Ta₄N₅ (#87) by Eliashberg theory (on r2SCAN's linear response, with PBEsol's spin-orbit correction) → coherence length ξ of the defect-free superconductor 34 nm, λ⟨ω²⟩ (r2SCAN, with any SOC correction) 850 meV², logarithmic average phonon frequency ω_log in r2SCAN, including any spin-orbit correction 9.5 meV
HfTiN (#65) by DFT (r2SCAN) → coherence length ξ of the defect-free superconductor 741 nm, r2SCAN London penetration depth λL in the clean limit 62 nm, λep⟨(ħω)²⟩ with the r²SCAN functional 538 meV², logarithmic average phonon frequency ω_log in r2SCAN 26.1 meV